Calculated properties

1. Ni6CuIn5 in P-6m2, Zn substituting for In (site 2 of 4), 1 in 15: PBEsol mean density of states in a window of roughly ±0.4 eV centred on EF 0.587 states/eV per atom
2. Pt3HfSe5Te3 in P3m1, no. 156, As_Te center (site 2 of 3), 1 in 9: HISS mean density of states in a window of roughly ±0.4 eV centred on EF 0.099 states/eV per atom
3. MgLaNi2Si2 in P-3m1, neutral Si vacancy, 24-atom cell: HSE06 mean density of states in a window of roughly ±0.4 eV centred on EF 0.443 states/eV per atom
4. Ca-Mg-In compound Ca4MgIn3 in R-3m, no. 166, Sn_In center (14-fold site), 1 in 12: vdW-DF-cx mean density of states in a window of roughly ±0.4 eV centred on EF 0.470 states/eV per atom
5. Ti2AgCuAl2 in Amm2: HSE06 mean density of states in a window of roughly ±0.4 eV centred on EF 0.364 states/eV per atom, near-EF spin polarization -0.33 %, maximum local spin moment 1.334 μ_B
6. Cr2Mo4WTiC8 in Fmm2, no. 42: PBEsol mean density of states in a window of roughly ±0.4 eV centred on EF 0.461 states/eV per atom, ΔH_mix relative to WMo2CrC4 (Pmm2) and TiMo2CrC4 (Pmm2) 1.872 meV atom⁻¹
7. Pt-Au compound PtAu2 in I4/mmm, no. 139: mBEEF mean density of states in a window of roughly ±0.4 eV centred on EF 0.477 states/eV per atom
8. ScZrCoGe2 (scandium zirconium cobalt germanide) in C2/m, no. 12, neutral Co_Sc center, 30-atom cell: PBEsol mean density of states in a window of roughly ±0.4 eV centred on EF 0.672 states/eV per atom, near-EF spin polarization -6.04 %, total spin magnetic moment of the cell 1.798 μ_B, maximum local spin moment 1.354 μ_B
9. gamma′-trinickel aluminide in Pm-3m, no. 221, neutral v_Ni center, 32-atom cell: r2SCAN mean density of states in a window of roughly ±0.4 eV centred on EF 0.691 states/eV per atom, near-EF spin polarization -46.56 %, total spin magnetic moment of the cell 6.477 μ_B, maximum local spin moment 0.418 μ_B
10. YLaSeS in R3m, no. 160, Hf_Y center, 1 in 7: GAM mean density of states in a window of roughly ±0.4 eV centred on EF 0.728 states/eV per atom
11. La2RhZn3 in Pmm2, Cu substituting for Rh, 1 in 4: optB88-vdW mean density of states in a window of roughly ±0.4 eV centred on EF 0.764 states/eV per atom
12. Co2PdCuO (cobalt palladium copper oxide) in P4/mmm, no. 123: r2SCAN-L mean density of states in a window of roughly ±0.4 eV centred on EF 0.885 states/eV per atom, near-EF spin polarization -70.48 %, maximum local spin moment 1.327 μ_B
13. TiCoNiCu in Pmmm, Au substituting for Cu, 1 in 8: vdW-DF3-opt2 mean density of states in a window of roughly ±0.4 eV centred on EF 0.486 states/eV per atom
14. HfTiMo2W2O18 in I4mm: HSE06 (remark: doubtful: the cells may be in different spin or electronic states, so their differences needn't come from the stated change) mean density of states in a window of roughly ±0.4 eV centred on EF 0.101 states/eV per atom, maximum local spin moment 1.596 μ_B
15. HfZr2Ti4N7 (hafnium zirconium titanium nitride) in R3m, no. 160, Pb_Ti center (site 1 of 4), 25% Pb: LAK mean density of states in a window of roughly ±0.4 eV centred on EF 0.264 states/eV per atom
16. Ca2Pd2Si (calcium palladium silicide) in Fdd2, no. 43, neutral v_Si center, 30-atom cell: HSE06 mean density of states in a window of roughly ±0.4 eV centred on EF 0.284 states/eV per atom
17. Zr5GaSn3 in P63/mcm: PBEsol mean density of states in a window of roughly ±0.4 eV centred on EF 0.623 states/eV per atom
18. LaZrN2 (lanthanum zirconium nitride) in R-3m, no. 166, P_N center, 1 in 14: LDA mean density of states in a window of roughly ±0.4 eV centred on EF 0.287 states/eV per atom
19. CaPdPtGe2 (calcium palladium platinum germanide) in I-4m2, no. 119, neutral v_Ca center, 25-atom cell: HISS mean density of states in a window of roughly ±0.4 eV centred on EF 0.383 states/eV per atom
20. fluorite-type neptunium dihydride, Hf_Np center, 1 in 16: LDA (remark: not the ground state) mean density of states in a window of roughly ±0.4 eV centred on EF 1.575 states/eV per atom, near-EF spin polarization 78.29 %, total spin magnetic moment of the cell 55.71 μ_B, maximum local spin moment 2.810 μ_B
21. Sr-Au-Al compound Sr2Au5Al5 in Pmmm, no. 47: r2SCAN+SOC mean density of states in a window of roughly ±0.4 eV centred on EF 0.361 states/eV per atom
22. KFeO3 (potassium iron oxide) in R-3m, no. 166: LDA mean density of states in a window of roughly ±0.4 eV centred on EF 0.384 states/eV per atom
23. La-Rh-Sn compound LaRh4Sn6 in I-42m, no. 121: r2SCAN mean density of states in a window of roughly ±0.4 eV centred on EF 0.405 states/eV per atom
24. Ti6NbBi in Amm2, Ag substituting for Bi, 1 in 4: PBEsol mean density of states in a window of roughly ±0.4 eV centred on EF 1.292 states/eV per atom